compound	symmetry	system	functional	remark	result
indium gallium zinc oxide (InGaZnO<sub>4</sub>)	R3m, rhombohedral	-2% uniaxial deformation along [0001]	DFT (PBEsol)	without LO-TO splitting	top zone-centre optical mode 645 cm⁻¹
magnesium cadmium zinc telluride (MgCd<sub>2</sub>Zn<sub>5</sub>Te<sub>8</sub>)	P3m1, trigonal	-	PET-OMat-S+D3(BJ) (machine-learned potential)	-	minimum optical phonon frequency ω<sub>min</sub> at the Γ point (imaginary modes negative) 15.56 cm⁻¹; κ<sub>l</sub>,avg (300 K) 3.130 W/mK; basal-plane (⊥ c) lattice thermal conductivity at T = 300 K 3.604 W/mK; lattice thermal conductivity parallel to c (300 K) 2.183 W/mK; mean κ<sub>lat</sub> of the monoisotopic crystal at T = 300 K 3.195 W/mK